Computed values

Al segregated at the Σ5 (210)[001] symmetric tilt grain boundary in fcc Cu, one solute atom per 0.86 nm²
functional: r²SCAN
remark: not checked against measurements
solute segregation energy at the fracture surface, lowest-energy site of both surfaces, relative to a substitutional site in bulk Cu (negative means attraction to the surface): -0.10 eV